First-principles data

| Crystal | Symmetry | System | Theory | Remark | Result |
|---|---|---|---|---|---|
| Ge₂TiSiO₈ | Pmmm | - | LAK | - | computed band gap 2.01 eV |
| Na₂BaSiSe₄ | I-42m | neutral selenium antisite on the sodium site (Se_{Na}), 32-atom supercell, referenced to the pure elements | HSE06 | doubtful: it includes the strain energy of another functional's geometry | ΔEf 4.03 eV |
| V₃Cu(0 1 0) surface | Cmmm | film thickness 9.7 Å | r2SCAN+D3(BJ) | - | mean density of states in a window of roughly ±0.2 eV centred on EF 0.978 states/eV per atom |
| Ti₂WMoTe₈ | P-6m2 | neutral titanium vacancy (V_{Ti}), 48-atom supercell, referenced to the pure elements | rVV10 | doubtful: the cell, or its vacuum, may be too small for this result | ΔEf 2.54 eV |